amorphous phase of InGaZnO4 (3 K/ps quench), O atom (bonded to 2 In, 1 Ga and 1 Zn; to 2 In and 1 Ga without the defect; 2.52 Å from the defect) at interstitial H (charge -1; as a hydroxyl; nearest metals Zn at 2.5 Å, Ga at 2.7 Å, Ga at 2.8 Å, Zn at 2.8 Å and In at 2.9 Å) | LAK on r2SCAN geometries (remark: such values missed their lab check; a learned potential made the glass; metals trap two of the electrons, and in HSE06 such forms are almost never as stable as charge +1) | quadrupole coupling C_Q of ¹⁷O: 2.46 MHz